Computed values

* Ba4SrU3O12 (C2): r2SCAN+U average partial charge on barium by Bader partitioning 1.59 e, average partial charge on strontium by Bader partitioning 1.59 e, average partial charge on uranium by Bader partitioning 2.67 e, average partial charge on oxygen by Bader partitioning -1.33 e